Calculated properties

Compound  System  Functional  Remark  Sn 3d core-level shift relative to the perfect crystal [eV]
tetragonal rutile tin dioxide  nearest-neighbor Ga_Sn–V_O pair, charge +1, atom: Sn with 5 O at 1.97 to 2.04 Å, 2.3 Å from the defect  PBEsol ΔSCF on r²SCAN geometries  such values missed their lab check, which had only other elements  0.82